Crystal	System	Theory	Remark	Result
La-substituted wurtzite Ga0.75Sc0.25N (12.5% cation-site substitution)	zero stress, single Ga30Sc12La6N48 SQS, lowest-energy unconstrained switching path found, 48 f.u. reversed	GGA-PBEsol	not checked against measurements	energy barrier to polarisation reversal, ΔEb 48.5 meV per formula unit
Sc-substituted wurtzite GaN (50% cation-site substitution)	(0001) film, equibiaxial strain +1%, one SQS realization (Ga24Sc24N48), lowest unconstrained path found for polarization switching in 48 f.u.	GGA-PBEsol	not checked against measurements	energy barrier to polarisation reversal, ΔEb 49.4 meV per formula unit
La,Nb-codoped polar orthorhombic ZrO2 (Pca2₁) with 3.12% La and 3.12% Nb on the cation sites	zero external stress, single Zr30LaNbO64 SQS cell, concerted ferroelectric switching by O migration across the cation layers via Pbcm	HSE06 on r2SCAN+rVV10 geometries	not checked against measurements	energy barrier to polarisation reversal, ΔEb 157.4 meV per formula unit
Ta/N co-substituted polar orthorhombic HfO2, Ta at 3.12% of the cation sublattice and N at 1.56% of the anion sublattice	zero external stress, single Hf31TaO63N SQS cell, concerted ferroelectric switching by O migration across the cation layers via Pbcm	r2SCAN+rVV10	not checked against measurements	energy barrier to polarisation reversal, ΔEb 162.5 meV per formula unit; energy of the polarization-reversed state with respect to the starting state, for a fixed dopant arrangement 3.2 meV per formula unit; switched charge density along c divided by two (Ps) 67.9 μC/cm2
Gd,Nb-codoped polar orthorhombic HfO2 (Pca2₁) with 12.5% Gd and 12.5% Nb on the cation sites	zero external stress, single Hf24Gd4Nb4O64 SQS cell, concerted ferroelectric switching by O migration across the cation layers via Pbcm	HSE06 on r2SCAN+rVV10 geometries	not checked against measurements	energy barrier to polarisation reversal, ΔEb 158.3 meV per formula unit
wurtzite-type GaN with zinc substituted on 25% and silicon on 25% of the cation sites	zero stress, single Ga24Zn12Si12N48 SQS, lowest-energy unconstrained switching path found, 48 f.u. reversed	HSE06 on r2SCAN+rVV10 geometries	not checked against measurements	energy barrier to polarisation reversal, ΔEb 103.9 meV per formula unit
polar orthorhombic (Pca21) Hf0.5Zr0.5O2 with La on 6.25% of the cation sites and compensating vacancies on 1.56% of the O sites	(001) film at -2% biaxial strain, one quasi-random Hf15Zr15La2O63 cell, uniform polarization reversal through the tetragonal structure	GGA-PBEsol	not checked against measurements; the tetragonal structure is distorted	energy barrier to polarisation reversal, ΔEb 54.0 meV per formula unit; energy of the polarization-reversed state with respect to the starting state, for a fixed dopant arrangement 41.8 meV per formula unit; switched charge density along c divided by two (Ps) 51.5 μC/cm2
Ga,Ta-codoped polar orthorhombic Hf0.5Zr0.5O2 (Pca2₁) with 6.25% Ga and 6.25% Ta on the cation sites	zero stress, single Hf14Zr14Ga2Ta2O64 SQS, lowest-energy unconstrained switching path found, 32 f.u. reversed	GGA-PBEsol	not checked against measurements	energy barrier to polarisation reversal, ΔEb 28.3 meV per formula unit
wurtzite-type AlN with calcium substituted on 8.33% and titanium on 8.33% of the cation sites	zero stress, single Al40Ca4Ti4N48 SQS, lowest-energy unconstrained switching path found, 48 f.u. reversed	r2SCAN+rVV10	not checked against measurements	energy barrier to polarisation reversal, ΔEb 80.6 meV per formula unit
wurtzite-type GaN with lithium substituted on 12.5% and niobium on 12.5% of the cation sites	zero stress, single Ga36Li6Nb6N48 SQS, homogeneous polarization switching via the nonpolar h-BN-like phase	r²SCAN	not checked against measurements	energy barrier to polarisation reversal, ΔEb 216.2 meV per formula unit; energy of the polarization-reversed state with respect to the starting state, for a fixed dopant arrangement -11.9 meV per formula unit; switched charge density along c divided by two (Ps) 116.0 μC/cm2
polar orthorhombic (Pca21) HfO2 with Ta on 6.25% of the cation sites and N on 3.12% of the anion sites	stress-free, one quasi-random Hf30Ta2O62N2 cell, uniform polarization reversal through the tetragonal structure	LDA	not checked against measurements; the tetragonal structure is distorted	energy barrier to polarisation reversal, ΔEb 80.9 meV per formula unit; energy of the polarization-reversed state with respect to the starting state, for a fixed dopant arrangement -1.5 meV per formula unit; switched charge density along c divided by two (Ps) 56.7 μC/cm2
polar orthorhombic (Pca21) HfO2 with Al on 12.5% of the cation sites and compensating vacancies on 3.12% of the O sites, with the dopants clustered on neighbouring sites	stress-free, Hf28Al4O62 cell, uniform polarization reversal through the tetragonal structure	r2SCAN+rVV10	not checked against measurements; the tetragonal structure is distorted	energy barrier to polarisation reversal, ΔEb 57.4 meV per formula unit; energy of the polarization-reversed state with respect to the starting state, for a fixed dopant arrangement 44.9 meV per formula unit; switched charge density along c divided by two (Ps) 40.4 μC/cm2